Calculated properties

According to r2SCAN, TiNiZn2 (No. 225) has a density of 7.51 g/cm³, an energy above competing phases of 95 meV/atom, a cohesive energy of 3.31 eV/atom and a states at Fermi level of 0.49 per eV per atom.
According to r2SCAN, YSc15Ge16O56 (No. 166) has a density of 5.25 g/cm³, an energy above competing phases of 0 meV/atom and a cohesive energy of 6.02 eV/atom.
According to r2SCAN, Cd3Se2S (Cc) has a density of 5.28 g/cm³, an energy above competing phases of 4 meV/atom and a cohesive energy of 2.65 eV/atom.
According to r2SCAN, MoBe8Sn4Si3P16 (I-4) has a density of 3.44 g/cm³, an energy above competing phases of 84 meV/atom and a cohesive energy of 3.96 eV/atom.
At the r2SCAN level, NaCl-type thorium monoantimonide shows a density of 9.07 g/cm³, an energy above competing phases of -66 meV/atom, a cohesive energy of 5.32 eV/atom and a states at Fermi level of 0.74 per eV per atom.
At the r2SCAN level, K2MgMoO2(PO4)2 (No. 1) shows a density of 3.09 g/cm³, an energy above competing phases of -7 meV/atom and a cohesive energy of 5.28 eV/atom.
According to r2SCAN, BaMg5As4 (No. 164) has a density of 3.88 g/cm³, an energy above competing phases of 27 meV/atom and a cohesive energy of 3.15 eV/atom.
According to r²SCAN+rVV10, Sc2Zr3O9 (No. 12) has a density of 4.46 g/cm³, an energy above competing phases of 345 meV/atom and a cohesive energy of 7.21 eV/atom.
At the r2SCAN level, distrontium cuprate (Sr2CuO3) (No. 71) shows a density of 5.48 g/cm³, an energy above competing phases of -32 meV/atom and a cohesive energy of 4.99 eV/atom.
At the LDA level, Ti6Ni16Ge7 (No. 225) shows a density of 8.33 g/cm³, an energy above competing phases of 26 meV/atom and a states at Fermi level of 0.62 per eV per atom.
According to r2SCAN, Co8CP24 (No. 47) (spin-paired calculation) has a density of 4.41 g/cm³ and a cohesive energy of 4.24 eV/atom.
According to r2SCAN, YTh4 (No. 71) has a density of 10.47 g/cm³, an energy above competing phases of 37 meV/atom, a cohesive energy of 5.54 eV/atom and a states at Fermi level of 1.35 per eV per atom.
At the r2SCAN level, CaRu2P2 (I4/mmm) shows a density of 6.24 g/cm³, an energy above competing phases of -160 meV/atom, a cohesive energy of 5.32 eV/atom and a states at Fermi level of 0.25 per eV per atom.
According to r²SCAN+U, ZnV2O6 (P-1) has a density of 4.36 g/cm³ and an energy above competing phases of 10 meV/atom. In experiments on ZnV2O6 (C2), the density is 4.38 g/cm³ (single crystal, X-ray density).
At the r2SCAN level, RbPd3O6 (No. 12) shows a density of 5.02 g/cm³, an energy above competing phases of -5 meV/atom and a cohesive energy of 3.74 eV/atom.
According to r²SCAN+U, Ni8CoRh15O32 (No. 8) has a density of 6.99 g/cm³, an energy above competing phases of 58 meV/atom and a states at Fermi level of 0.20 per eV per atom.
According to r2SCAN, VNi5Cu2 (I4/mmm) has a density of 9.01 g/cm³, an energy above competing phases of 21 meV/atom, a cohesive energy of 4.54 eV/atom and a states at Fermi level of 0.53 per eV per atom.
At the r²SCAN+rVV10 level, Sc2TlP (No. 166) shows a density of 6.21 g/cm³, an energy above competing phases of 0 meV/atom, a cohesive energy of 4.62 eV/atom and a states at Fermi level of 0.51 per eV per atom.
According to r2SCAN, Y3Ni6Cu2 (No. 229) has a density of 7.37 g/cm³, an energy above competing phases of 13 meV/atom, a cohesive energy of 4.69 eV/atom and a states at Fermi level of 0.27 per eV per atom.
According to r²SCAN+rVV10, niobium phosphide (NbP) (No. 109) has a density of 6.48 g/cm³, an energy above competing phases of -166 meV/atom, a cohesive energy of 6.29 eV/atom and a states at Fermi level of 0.05 per eV per atom. In the lab, it shows a density of 6.5 g/cm³ (tetragonal, 298 K).
According to LDA, La5Si3 (No. 193) has a density of 5.85 g/cm³, an energy above competing phases of 99 meV/atom and a states at Fermi level of 1.67 per eV per atom. In the lab, La5Si3 (I4/mcm) shows a density of 5.828 g/cm³ (X-ray).
At the r²SCAN+rVV10 level, AgIn4GaSe8 (P-42m) shows a density of 5.42 g/cm³, an energy above competing phases of 10 meV/atom and a cohesive energy of 3.35 eV/atom.
At the r²SCAN+rVV10 level, LiGeSbSe3 (No. 156) shows a density of 5.32 g/cm³, an energy above competing phases of 47 meV/atom and a cohesive energy of 3.29 eV/atom.
According to r2SCAN, Hf6In2N (Fm-3m) has a density of 12.45 g/cm³, an energy above competing phases of 71 meV/atom, a cohesive energy of 5.85 eV/atom and a states at Fermi level of 0.99 per eV per atom.
According to r2SCAN, Li5MgPb3 (P63/mcm) has a density of 6.13 g/cm³, an energy above competing phases of 29 meV/atom, a cohesive energy of 2.32 eV/atom and a states at Fermi level of 0.32 per eV per atom.
According to r2SCAN, Zr8Ti8Sb8O (Cm) (no spin) has a density of 7.00 g/cm³, a cohesive energy of 5.11 eV/atom and a states at Fermi level of 0.551 per eV per atom.
According to HSE06+D3, Nd2TeS2 (No. 164) has a density of 5.78 g/cm³ and an energy above competing phases of 27 meV/atom.
At the r2SCAN level, CeCu4Al (No. 65) shows a density of 7.40 g/cm³, an energy above competing phases of -5 meV/atom, a cohesive energy of 4.12 eV/atom and a states at Fermi level of 0.67 per eV per atom.
According to r²SCAN+rVV10, HfSe2S (No. 11) has a density of 6.86 g/cm³, an energy above competing phases of -6 meV/atom and a cohesive energy of 5.06 eV/atom.
At the r2SCAN level, ScSb2 (No. 140) shows a density of 6.39 g/cm³, an energy above competing phases of 160 meV/atom, a cohesive energy of 3.63 eV/atom and a states at Fermi level of 0.61 per eV per atom.
At the r²SCAN+rVV10 level, Y5CuTe4 (No. 87) shows a density of 6.03 g/cm³, an energy above competing phases of 33 meV/atom, a cohesive energy of 4.89 eV/atom and a states at Fermi level of 0.32 per eV per atom.
According to r2SCAN, VAl2 (No. 141) has a density of 4.04 g/cm³, an energy above competing phases of 79 meV/atom, a cohesive energy of 4.20 eV/atom and a states at Fermi level of 0.45 per eV per atom.